crystal  system  functional  remark  Bader charge of Hf (ground state) [e]  Bader charge of Hf (with the core hole, counting its charge) [e]
amorphous HfO2 with 6.7 F atoms/nm²  surface Hf atom (bonded to 4 O and 2 F, and to O of the adsorbate; 3.3 Å below the adsorbate-free surface's top heavy atom) beside intact adsorbed H2O2, adsorbed at a surface density of 0.84 × 10¹⁴ per cm²  r²SCAN on r²SCAN+rVV10 geometries  one small patch, and a learned potential made the glass; the surface is metastable, as it has a lower form; a bond of the surface opens  2.68  2.84